DFT results

We ran mBEEF on TiMoAl2 (Imm2) (remark: doubtful: the average over energy may be far from the value at the Fermi level itself, and can even change the other way) and found that its DOS within ~0.2 eV of EF is 0.691 states/eV per atom.
We ran mBEEF on the point defect Rh_Ir in IrAlF6 (R-3) (1 out of 4) (remark: doubtful: it includes the strain energy of another functional's geometry) and found that its substitutional energy is -2.03 eV.